First-principles data

We ran B2GP-PLYP-D3(BJ)//ωB97X-D3(BJ) on the gas-phase dissociative electron attachment e⁻ + Te(SiMe3) → Te⁻ + SiMe3 (remark: not checked against measurements) and found that its thermochemical threshold at 0 K is 1.08 eV.
When the gas-phase dissociative electron attachment e⁻ + YCl2(NEtMe) → YCl2 + NEtMe⁻ is calculated with PBE0-D3(BJ)//ωB97X-D3(BJ) (remark: not checked against measurements), the thermochemical threshold at 0 K is 3.17 eV.
We ran CCSD(T)//ωB97X-D3(BJ) on the gas-phase dissociative ionization e⁻ + Si(iPr)Cl3 → Si(iPr)Cl2 + Cl⁺ + 2 e⁻ (remark: not checked against measurements) and found that its thermochemical threshold at 0 K is 17.71 eV.
We ran B2GP-PLYP-D3(BJ)//ωB97X-D3(BJ) on the gas-phase dissociative ionization e⁻ + AsHPh → AsPh⁺ + H + 2 e⁻ (remark: not checked against measurements) and found that its thermochemical threshold at 0 K is 10.42 eV.
We ran ωB97M-V//ωB97X-D3(BJ) on gas-phase Co(SiCl$_{3}$)(CO)$_{3}$⁺ production via e⁻ + Co(SiCl$_{3}$)(CO)$_{4}$ → Co(SiCl$_{3}$)(CO)$_{3}$⁺ + CO + 2e⁻ (remark: not checked against measurements; far from the other functionals; the double hybrid and the other functionals disagree) and found that its thermochemical threshold at 0 K is 8.69 eV.
We ran CCSD(T)//ωB97X-D3(BJ) on the gas-phase dissociative ionization e⁻ + Pd(allyl)(OH) → Pd(allyl) + OH⁺ + 2 e⁻ (remark: not checked against measurements) and found that its thermochemical threshold at 0 K is 16.55 eV.
When the gas-phase dissociative ionization e⁻ + Sn(OH)4 → Sn(OH)3 + OH⁺ + 2 e⁻ is calculated with ωB97M-V//ωB97X-D3(BJ) (remark: not checked against measurements), the thermochemical threshold at 0 K is 16.72 eV.
We ran PBE0-D3(BJ)//ωB97X-D3(BJ) on the gas-phase dissociative ionization e⁻ + Htfac → CH3C(O)CHC(CF2)OH⁺ + F + 2 e⁻ (parent molecule: trifluoroacetylacetone (enol)) and found that its thermochemical threshold at 0 K is 12.76 eV.
When the reaction TaCl$_{3}$(NH$_{2}$)(g) + e⁻ → TaCl$_{2}$(NH$_{2}$)(g) + Cl⁻(g) is calculated with PBE0-D3(BJ)//ωB97X-D3(BJ) (remark: not checked against measurements; a ground state's spin is unsure), the thermochemical threshold at 0 K is 0.99 eV.
We ran CCSD(T)//ωB97X-D3(BJ) on the gas-phase electron-impact dissociative ionization e + NiOF → NiF⁺ + O + 2e (remark: not checked against measurements; a large triples correction) and found that its thermochemical threshold at 0 K is 13.39 eV.
We ran r²SCAN-D4//ωB97X-D3(BJ) on the gas-phase electron-impact dissociative ionization e + GaCl$_{3}$(C$_{2}$H$_{4}$) → GaCl$_{2}$(C$_{2}$H$_{4}$)⁺ + Cl + 2e (remark: not checked against measurements) and found that its thermochemical threshold at 0 K is 11.26 eV.
When the electron-attachment-induced fragmentation of vapor-phase AlCl2(NSi2H6) into AlCl(NSi2H6)⁻ and neutral Cl is calculated with B2GP-PLYP-D3(BJ)//ωB97X-D3(BJ) (remark: not checked against measurements), the thermochemical threshold at 0 K is 2.89 eV.
We ran CCSD(T)//ωB97X-D3(BJ) on the reaction TiCl(NH$_{3}$)(g) + e⁻ → TiCl⁻(g) + NH$_{3}$(g) (remark: not checked against measurements; a ground state's spin is unsure) and found that its thermochemical threshold at 0 K is -0.21 eV.
When H atom loss on electron ionization of gaseous RhH$_{2}$Cl leaving a rearranged RhHCl⁺ cation and 2 free electrons is calculated with CCSD(T)//ωB97X-D3(BJ) (remark: not checked against measurements; a species has a lower, rearranged form), the thermochemical threshold at 0 K is 10.89 eV.
When the electron-impact fragmentation of VOCl gas into the cation VO⁺ and the atomic anion Cl⁻ is calculated with B2GP-PLYP-D3(BJ)//ωB97X-D3(BJ) (remark: not checked against measurements), the thermochemical threshold at 0 K is 8.15 eV.
We ran B2GP-PLYP-D3(BJ)//ωB97X-D3(BJ) on the gas-phase ion-pair formation e⁻ + Si(O)HMe → Si(O)H⁺ (rearranged) + CH3⁻ + e⁻ (remark: not checked against measurements) and found that its thermochemical threshold at 0 K is 9.87 eV.
When the gas-phase ion-pair formation e⁻ + Mo(NtBu)2(NMe2) → Mo(NtBu)(NMe2)⁻ + NtBu⁺ (rearranged) + e⁻ is calculated with ωB97M-V//ωB97X-D3(BJ) (remark: not checked against measurements), the thermochemical threshold at 0 K is 9.84 eV.
We ran CCSD(T)//ωB97X-D3(BJ) on the gas-phase dissociative electron attachment e⁻ + 4-NCC6H4NH2 → C6H6N⁻ (SMILES Nc1cc[c]cc1) + CN (parent molecule: 4-aminobenzonitrile) (remark: not checked against measurements) and found that its thermochemical threshold at 0 K is 4.81 eV.
We ran r²SCAN-D4//ωB97X-D3(BJ) on electron-impact ion-pair formation from gas-phase Al(OH)$_{2}$ yielding Al(OH)⁺ and OH⁻ (remark: not checked against measurements) and found that its thermochemical threshold at 0 K is 10.67 eV.
When the gas-phase dissociative ionization e⁻ + MgEtCl → MgCl + C2H5⁺ + 2 e⁻ is calculated with ωB97M-V//ωB97X-D3(BJ) (remark: not checked against measurements), the thermochemical threshold at 0 K is 10.48 eV.
We ran r²SCAN-D4//ωB97X-D3(BJ) on the gas-phase dissociative electron attachment e⁻ + VOCl2 → VOCl + Cl⁻ (remark: not checked against measurements) and found that its thermochemical threshold at 0 K is 0.96 eV.
We ran ωB97M-V//ωB97X-D3(BJ) on the gas-phase dissociative ionization e⁻ + InMe2(NHMe) → InMe(NHMe)⁺ + CH3 + 2 e⁻ (remark: not checked against measurements) and found that its thermochemical threshold at 0 K is 8.89 eV.
When the gas-phase dissociative electron attachment e⁻ + InMe2(CH2SiMe3) → InMe2 + CH2SiMe3⁻ is calculated with B2GP-PLYP-D3(BJ)//ωB97X-D3(BJ) (remark: not checked against measurements), the thermochemical threshold at 0 K is 1.99 eV.
We ran ωB97M-V//ωB97X-D3(BJ) on electron-impact ion-pair formation of Cr⁺ and S⁻ from gas-phase CrS (remark: not checked against measurements; spin-contaminated) and found that its thermochemical threshold at 0 K is 7.75 eV.
We ran ωB97M-V//ωB97X-D3(BJ) on the gas-phase dissociative electron attachment e⁻ + Si(SiH3)Cl2 → Si(SiH3)Cl⁻ + Cl (remark: not checked against measurements) and found that its thermochemical threshold at 0 K is 1.91 eV.
When the gas-phase dissociative electron attachment e⁻ + BBr3(SMe2) → BBr2(SMe2) + Br⁻ is calculated with r²SCAN-D4//ωB97X-D3(BJ) (remark: not checked against measurements), the thermochemical threshold at 0 K is 0.42 eV.
We ran CCSD(T)//ωB97X-D3(BJ) on the gas-phase dissociative ionization e⁻ + HfBr4 → HfBr3 + Br⁺ + 2 e⁻ (remark: not checked against measurements) and found that its thermochemical threshold at 0 K is 16.17 eV.
We ran ωB97M-V//ωB97X-D3(BJ) on the gas-phase ion-pair formation e⁻ + Ni(CO)3(thf) → Ni(CO)2(thf)⁻ (as loosely held pieces) + CO⁺ + e⁻ (thf: tetrahydrofuran) (remark: not checked against measurements; the double hybrid and the other functionals disagree) and found that its thermochemical threshold at 0 K is 15.09 eV.
We ran CCSD(T)//ωB97X-D3(BJ) on the process e⁻ + SiF$_{3}$(SH) → SiF$_{3}$ + SH⁻ (dissociative attachment, gas phase) (remark: not checked against measurements) and found that its thermochemical threshold at 0 K is 1.90 eV.
When the gas-phase dissociative ionization e⁻ + MoCp(OMe)2 → MoCp(OMe)⁺ + OCH3 + 2 e⁻ is calculated with PBE0-D3(BJ)//ωB97X-D3(BJ) (remark: not checked against measurements), the thermochemical threshold at 0 K is 8.93 eV.
We ran ωB97M-V//ωB97X-D3(BJ) on the process e⁻ + CHF$_{2}$CF$_{2}$CH$_{2}$F → CH$_{2}$FCF$_{2}$ + CHF$_{2}$⁻ (dissociative attachment, gas phase) (parent molecule: 1,1,2,2,3-pentafluoropropane) (remark: not checked against measurements) and found that its thermochemical threshold at 0 K is 3.23 eV.
We ran r²SCAN-D4//ωB97X-D3(BJ) on the reaction CClI$_{2}$(g) + e⁻ → CClI(g) + I⁻(g) (remark: not checked against measurements) and found that its thermochemical threshold at 0 K is -1.10 eV.